Ba<sub>2</sub>RuN<sub>2</sub> in #139, neutral N-site vacancy (VN), 25-atom cell by vdW-DF-cx -> M<sub>tot</sub> per cell 3 Bohr magnetons, largest single-site spin moment (m<sub>max</sub>) 1.424 Bohr magnetons
CsLi<sub>2</sub>Sb in #59, neutral Sb-site vacancy (VSb), 32-atom cell by optPBE-vdW (remark: doubtful: the moment doesn't fit the electron count, so bands are partly filled on this k-mesh) -> M<sub>tot</sub> per cell 0.508 Bohr magnetons, largest single-site spin moment (m<sub>max</sub>) 0.006 Bohr magnetons
zinc-blende BeSe, Fe on the Be site (FeBe), 1 in 27 by DFT (PBEsol) -> M<sub>tot</sub> per cell 4.001 Bohr magnetons, largest single-site spin moment (m<sub>max</sub>) 3.149 Bohr magnetons
LiNbO2 in P63/mmc, Mg substituting for Nb, 1 in 8 by DFT (PBEsol) (remark: doubtful) -> M<sub>tot</sub> per cell 0.250 Bohr magnetons, largest single-site spin moment (m<sub>max</sub>) 0.033 Bohr magnetons
Sr<sub>2</sub>CuO<sub>2</sub>At in #166, neutral At-site vacancy (VAt), 42-atom cell by r²SCAN+rVV10 -> M<sub>tot</sub> per cell 1 Bohr magnetons, largest single-site spin moment (m<sub>max</sub>) 0.013 Bohr magnetons
Sr2AlNbO6 in Fm-3m, Sc substituting for Nb, 1 in 4 by HSE06 hybrid DFT (remark: doubtful: the k-mesh, or the interpolation on it, may be too coarse) -> M<sub>tot</sub> per cell 0.500 Bohr magnetons, largest single-site spin moment (m<sub>max</sub>) 0.047 Bohr magnetons
BaAs<sub>2</sub>O<sub>6</sub> in #15, Sn on the As site (SnAs) (6-fold site), 1 in 8 by r2SCAN meta-GGA -> M<sub>tot</sub> per cell 1 Bohr magnetons, largest single-site spin moment (m<sub>max</sub>) 0.103 Bohr magnetons
MgTiCu<sub>4</sub> in #123, neutral Mg-on-Ti antisite (MgTi), 24-atom cell by r2SCAN meta-GGA (remark: doubtful) -> M<sub>tot</sub> per cell 1.394 Bohr magnetons